Simulation summary

PF<sub>3</sub>* dissociation to PF<sub>2</sub>* + F* on the RuAl(110) surface exposing both Al and Ru
functional: harmonic transition-state theory on rev-vdW-DF2
remark: this method missed its lab check on barriers
log10 of the forward rate constant in s⁻¹ (200 °C): 6.7
log10 of the forward rate constant in s⁻¹ (300 °C): 7.8
log10 of the forward rate constant in s⁻¹ (400 °C): 8.6
log10 of the backward rate constant in s⁻¹ (300 °C, per site at unit coverages): 2.9
log10 of the reaction probability per collision from the gas (300 °C): 0.0

SiH<sub>4</sub>* dissociation to SiH<sub>3</sub>* + H* on the Ti<sub>5</sub>Si<sub>3</sub>(0001) surface exposing both Si and Ti
functional: harmonic transition-state theory on r²SCAN+rVV10//rev-vdW-DF2
remark: the same calculation in rev-vdW-DF2 missed its lab check on barriers; run without spin, with rev-vdW-DF2's change with spin added; the program warned about an electronic state; it probably has a faster way to split
log10 of the forward rate constant in s⁻¹ (200 °C): 8.3
log10 of the forward rate constant in s⁻¹ (300 °C): 9.2
log10 of the forward rate constant in s⁻¹ (400 °C): 9.8
log10 of the backward rate constant in s⁻¹ (300 °C, per site at unit coverages): -0.4
log10 of the reaction probability per collision from the gas (300 °C): 0.0

C<sub>2</sub>H<sub>5</sub>* dissociating to CH<sub>3</sub>* + CH<sub>2</sub>* on Al/Cu-terminated η2 CuAl(001) in the b < c < a axis convention
functional: harmonic transition-state theory on r²SCAN+rVV10//rev-vdW-DF2
remark: the same calculation in rev-vdW-DF2 missed its lab check on barriers
log10 of the forward rate constant in s⁻¹ (200 °C): -11.4
log10 of the forward rate constant in s⁻¹ (300 °C): -7.1
log10 of the forward rate constant in s⁻¹ (400 °C): -4.1
log10 of the backward rate constant in s⁻¹ (300 °C, per site at unit coverages): -6.8

reaction Hf(CH3O)(MeCp)2(NH2)* + H* → Hf(MeCp)2(NH2)* + CH3OH* on Hf/N-terminated HfN(100)
functional: harmonic transition-state theory on r²SCAN+rVV10//rev-vdW-DF2
remark: the same calculation in rev-vdW-DF2 missed its lab check on barriers; the barrier may be too low, as DFT didn't follow the whole path; the barrier may be far too high, as the path may not begin at the reactant's lowest pose
log10 of the forward rate constant in s⁻¹ (200 °C, per site at unit coverages): -24.2
log10 of the forward rate constant in s⁻¹ (300 °C, per site at unit coverages): -17.6
log10 of the forward rate constant in s⁻¹ (400 °C, per site at unit coverages): -13.0
log10 of the backward rate constant in s⁻¹ (300 °C, per site at unit coverages): 1.4

elementary step [CH<sub>3</sub>][N]1[Si]2[N]([CH<sub>3</sub>])[C]12[CH<sub>3</sub>]* → cyclo[C(CH<sub>3</sub>)(NCH<sub>3</sub>)N(CH<sub>3</sub>)Si]* on the Co(0001) surface
functional: harmonic transition-state theory on optB88-vdW//rev-vdW-DF2
remark: the same calculation in rev-vdW-DF2 missed its lab check on barriers; further bonds break past the saddle
log10 of the forward rate constant in s⁻¹ (200 °C): 1.9
log10 of the forward rate constant in s⁻¹ (300 °C): 3.4
log10 of the forward rate constant in s⁻¹ (400 °C): 4.4

elementary step IrF<sub>6</sub>* → IrF<sub>5</sub>* + F* on Zn-covered Ir(111) with 15.5 preadsorbed Zn atoms per nm², 1.03 nm² cell
functional: harmonic transition-state theory on RPBE//rev-vdW-DF2
remark: may be too fast, as any rise to the separated fragments isn't counted
log10 of the forward rate constant in s⁻¹ (200 °C): 11.6
log10 of the forward rate constant in s⁻¹ (300 °C): 11.9
log10 of the forward rate constant in s⁻¹ (400 °C): 12.1
log10 of the reaction probability per collision from the gas (300 °C): 0.0

dissociation of Ni(CH<sub>3</sub>CH(CH<sub>2</sub>)NCHCHNCH(CH<sub>3</sub>)CH<sub>3</sub>)* into Ni* and CH<sub>3</sub>CH(CH<sub>2</sub>)NCHCHNCH(CH<sub>3</sub>)CH<sub>3</sub>* on Al-terminated NiAl(100)
functional: harmonic transition-state theory on RPBE//rev-vdW-DF2
log10 of the forward rate constant in s⁻¹ (200 °C): 2.7
log10 of the forward rate constant in s⁻¹ (300 °C): 4.5
log10 of the forward rate constant in s⁻¹ (400 °C): 5.7
log10 of the backward rate constant in s⁻¹ (300 °C, per site at unit coverages): 0.9

reaction Rh(C2H4)2(Cp)* → Rh(C2H4)2* + (Cp)* on Rh(111) precovered with 10.2 O per nm², 1.57 nm² cell
functional: harmonic transition-state theory on optB88-vdW//rev-vdW-DF2
remark: the same calculation in rev-vdW-DF2 missed its lab check on clean surfaces' barriers; includes a transfer of charge that depends on the cell, and is probably overstated; the barrier may be too high, as the path starts above the reactants' lowest state; DFT didn't follow the whole path; may be too fast, as any rise to the separated fragments isn't counted
log10 of the forward rate constant in s⁻¹ (200 °C): -2.3
log10 of the forward rate constant in s⁻¹ (300 °C): 0.3
log10 of the forward rate constant in s⁻¹ (400 °C): 2.2

HCOOH(ads) → CHOH(ads) + O(ads) on Ru(0001) with 1.3 nm⁻² of preadsorbed 1,5-cyclooctadiene, 1.59 nm² cell, cod: 1,5-cyclooctadiene
functional: harmonic transition-state theory on RPBE//rev-vdW-DF2
log10 of the forward rate constant in s⁻¹ (200 °C): 3.2
log10 of the forward rate constant in s⁻¹ (300 °C): 4.8
log10 of the forward rate constant in s⁻¹ (400 °C): 5.9

reaction Sc(CH3NCH2)(N(CH3)2)* → Sc(N(CH3)2)* + CH3NCH2* on Sc/Si-terminated ScSi(010) (axes c < a < b)
functional: harmonic transition-state theory on RPBE//rev-vdW-DF2
log10 of the forward rate constant in s⁻¹ (200 °C): -8.5
log10 of the forward rate constant in s⁻¹ (300 °C): -4.7
log10 of the forward rate constant in s⁻¹ (400 °C): -2.0
log10 of the backward rate constant in s⁻¹ (300 °C, per site at unit coverages): 7.2

reaction MoH2(cyclo[CCHCHCHCH])(Cp)* → MoH2(Cp)* + cyclo[CCHCHCHCH]* on Mo(110)
functional: harmonic transition-state theory on r²SCAN+rVV10//rev-vdW-DF2
remark: the same calculation in rev-vdW-DF2 missed its lab check on barriers; an adsorbate's ring lies on the surface, and has nearly left its metal
log10 of the forward rate constant in s⁻¹ (200 °C): 4.5
log10 of the forward rate constant in s⁻¹ (300 °C): 6.0
log10 of the forward rate constant in s⁻¹ (400 °C): 7.0

the reaction AlH3(N(CH3)3)* → AlH2(N(CH3)3)* + H* on Al/Cu-terminated θ-CuAl2(101)
functional: harmonic transition-state theory on r²SCAN+rVV10//rev-vdW-DF2
remark: the same calculation in rev-vdW-DF2 missed its lab check on barriers; a bond is so stretched that an adsorbate may be little more than its pieces; the path may not begin at the reactant's pose; it probably has a faster way to split
log10 of the forward rate constant in s⁻¹ (200 °C): 11.8
log10 of the forward rate constant in s⁻¹ (300 °C): 12.0
log10 of the forward rate constant in s⁻¹ (400 °C): 12.1

the reaction Ta(CH3)(NH3)Cl2* → Ta(NH3)Cl2* + CH3* on N-terminated ε-TaN(10-11)
functional: harmonic transition-state theory on r²SCAN+rVV10//rev-vdW-DF2
remark: the same calculation in rev-vdW-DF2 missed its lab check on barriers
log10 of the forward rate constant in s⁻¹ (200 °C): 7.1
log10 of the forward rate constant in s⁻¹ (300 °C): 8.3
log10 of the forward rate constant in s⁻¹ (400 °C): 9.1

the reaction H2O* → OH* + H* on Si-terminated PtSi(011) (axes b < a < c) precovered with 15.8 Si per nm², 1.58 nm² cell
functional: harmonic transition-state theory on RPBE//rev-vdW-DF2
remark: the surface itself rearranges; the search may have missed a lower arrangement of the layer; the reactant is unbound in this method, so this means little
log10 of the forward rate constant in s⁻¹ (200 °C): 12.2
log10 of the forward rate constant in s⁻¹ (300 °C): 12.2
log10 of the forward rate constant in s⁻¹ (400 °C): 12.3

HfBr<sub>2</sub>* → HfBr* + Br* on Si-terminated HfSi(210) (b < c < a)
functional: harmonic transition-state theory on rev-vdW-DF2
remark: this method missed its lab check on barriers
log10 of the forward rate constant in s⁻¹ (200 °C): 1.2
log10 of the forward rate constant in s⁻¹ (300 °C): 3.2
log10 of the forward rate constant in s⁻¹ (400 °C): 4.6
log10 of the backward rate constant in s⁻¹ (300 °C, per site at unit coverages): 11.9

Co(CO)<sub>3</sub>(NO)* dissociation to Co(CO)<sub>2</sub>(NO)* and CO* on the Si-terminated CoSi<sub>2</sub>(111) surface at a precoverage of 8.1 H nm⁻², 1.12 nm² cell
functional: harmonic transition-state theory on r²SCAN+rVV10//rev-vdW-DF2
remark: the same calculation in rev-vdW-DF2 missed its lab check on clean surfaces' barriers; the layer rearranges into a lower form than its reference; counts from the reactant's rearranged layer; the top may be too high, as its layer is in a higher form than the reactant's; may be too fast, as any rise to the separated fragments isn't counted
log10 of the forward rate constant in s⁻¹ (200 °C): 6.6
log10 of the forward rate constant in s⁻¹ (300 °C): 7.5
log10 of the forward rate constant in s⁻¹ (400 °C): 8.1

the reaction Al(CH3CH(CH2)CH3)(CH3)* → Al(CH3CH(CH2)CH3)* + CH3* on Al-terminated D023-ZrAl3(110)
functional: harmonic transition-state theory on RPBE//rev-vdW-DF2
remark: no saddle, as the path falls straight to the products
log10 of the forward rate constant in s⁻¹ (200 °C): 12.7
log10 of the forward rate constant in s⁻¹ (300 °C): 12.7
log10 of the forward rate constant in s⁻¹ (400 °C): 12.6
log10 of the backward rate constant in s⁻¹ (300 °C, per site at unit coverages): 9.7

CF<sub>2</sub>O* dissociation to CFO* + F* at the (111) surface of platinum
functional: harmonic transition-state theory on optB88-vdW//rev-vdW-DF2
remark: the same calculation in rev-vdW-DF2 missed its lab check on barriers
log10 of the forward rate constant in s⁻¹ (200 °C): 6.8
log10 of the forward rate constant in s⁻¹ (300 °C): 7.3
log10 of the forward rate constant in s⁻¹ (400 °C): 7.7
log10 of the backward rate constant in s⁻¹ (300 °C, per site at unit coverages): 7.4
log10 of the reaction probability per collision from the gas (300 °C): -5.5

reaction Mo((CH3)3CN)2(N(CH3)2)2* → Mo((CH3)3CN)(N(CH3)2)2* + (CH3)3CN* on Si-terminated Mo3Si(110)
functional: harmonic transition-state theory on optB88-vdW//rev-vdW-DF2
remark: the same calculation in rev-vdW-DF2 missed its lab check on barriers; the barrier may be far too high, as the path may not begin at the reactant's lowest pose
log10 of the forward rate constant in s⁻¹ (200 °C): -2.3
log10 of the forward rate constant in s⁻¹ (300 °C): 0.2
log10 of the forward rate constant in s⁻¹ (400 °C): 2.0

*NiI<sub>2</sub> → *NiI + *I on Ni<sub>2</sub>Al<sub>3</sub>(10-11) (Al-terminated)
functional: harmonic transition-state theory on RPBE//rev-vdW-DF2
log10 of the forward rate constant in s⁻¹ (200 °C): 12.0
log10 of the forward rate constant in s⁻¹ (300 °C): 12.0
log10 of the forward rate constant in s⁻¹ (400 °C): 12.1
log10 of the backward rate constant in s⁻¹ (300 °C, per site at unit coverages): 10.7

reaction Co(cyclo[CCHCHCHCH])(Cp)* → Co(Cp)* + cyclo[CCHCHCHCH]* on Al/Co-terminated CoAl(110)
functional: harmonic transition-state theory on r²SCAN+rVV10//rev-vdW-DF2
remark: the same calculation in rev-vdW-DF2 missed its lab check on barriers; the energy of spin polarization is rev-vdW-DF2's; an adsorbate's ring lies on the surface, and has nearly left its metal; the program warned about an electronic state; the slab's lower magnetic state isn't used
log10 of the forward rate constant in s⁻¹ (200 °C): 3.4
log10 of the forward rate constant in s⁻¹ (300 °C): 5.2
log10 of the forward rate constant in s⁻¹ (400 °C): 6.4

surface step Al(C<sub>2</sub>H<sub>5</sub>)<sub>3</sub>(ads) → Al(C<sub>2</sub>H<sub>5</sub>)<sub>2</sub>(ads) + C<sub>2</sub>H<sub>5</sub>(ads) on Al/Rh-terminated RhAl(110) with a preadsorbed F coverage of 9.9 nm⁻², 1.01 nm² cell
functional: harmonic transition-state theory on r²SCAN+rVV10//rev-vdW-DF2
remark: the same calculation in rev-vdW-DF2 missed its lab check on clean surfaces' barriers; the surface itself rearranges; the layer rearranges into a lower form than its reference; it may split as it lands; the layer has a lower arrangement that the search missed; counts from the reactant's rearranged layer; the top may be too high, as its layer is in a higher form than the reactant's; the search may have missed a lower arrangement of the layer; may include a further rebuilding of the surface; may be too fast, as any rise to the separated fragments isn't counted
log10 of the forward rate constant in s⁻¹ (200 °C): 10.6
log10 of the forward rate constant in s⁻¹ (300 °C): 10.9
log10 of the forward rate constant in s⁻¹ (400 °C): 11.1

the reaction W(C6H6)* + O* → W* + cyclo[CH(O)CHCHCHCHCH]* on W(110)
functional: harmonic transition-state theory on optB88-vdW//rev-vdW-DF2
remark: the same calculation in rev-vdW-DF2 missed its lab check on barriers; an adsorbate's ring lies on the surface, and has nearly left its metal; the barrier may be far too high, as the path may not begin at the reactant's lowest pose; only an estimate, as no saddle converged
log10 of the forward rate constant in s⁻¹ (200 °C, per site at unit coverages): -12.8
log10 of the forward rate constant in s⁻¹ (300 °C, per site at unit coverages): -8.3
log10 of the forward rate constant in s⁻¹ (400 °C, per site at unit coverages): -5.2

reaction Ti(CH3C(CH3)O)* → Ti* + CH3C(CH3)O* on Si/Ti-terminated C54-TiSi2(131) (axes a < b < c)
functional: harmonic transition-state theory on optB88-vdW//rev-vdW-DF2
remark: the same calculation in rev-vdW-DF2 missed its lab check on barriers
log10 of the forward rate constant in s⁻¹ (200 °C): -1.6
log10 of the forward rate constant in s⁻¹ (300 °C): 0.8
log10 of the forward rate constant in s⁻¹ (400 °C): 2.6
log10 of the backward rate constant in s⁻¹ (300 °C, per site at unit coverages): 7.6

reaction SiH<sub>2</sub>I<sub>2</sub>* → SiH<sub>2</sub>I* + I* on Co/Si-terminated CoSi(100) precovered with 1.9 (EtCp) per nm², 1.56 nm² cell
functional: harmonic transition-state theory on rev-vdW-DF2
remark: this method missed its lab check on clean surfaces' barriers; it may split as it lands; the barrier may be too low, as DFT didn't follow the whole path
log10 of the forward rate constant in s⁻¹ (200 °C): 5.0
log10 of the forward rate constant in s⁻¹ (300 °C): 6.4
log10 of the forward rate constant in s⁻¹ (400 °C): 7.4

elementary step SiH<sub>4</sub>* → SiH<sub>3</sub>* + H* on the Si termination of NbSi<sub>2</sub>(10-12) at 9.1 nm⁻² Cl precoverage, 1.53 nm² cell
functional: harmonic transition-state theory on RPBE//rev-vdW-DF2
remark: the surface itself rearranges; an adsorbed state may be short-lived; the layer has a lower arrangement that the search missed; the layer rearranges into a higher form than its reference, and a lower one may exist; the search may have missed a lower arrangement of the layer; may include a further rebuilding of the surface; the barrier may be far too high, as the top wasn't joined to the reactant; no saddle, as the path falls straight to the products; the reactant is unbound in this method, so this means little
log10 of the forward rate constant in s⁻¹ (200 °C): 3.1
log10 of the forward rate constant in s⁻¹ (300 °C): 4.3
log10 of the forward rate constant in s⁻¹ (400 °C): 5.2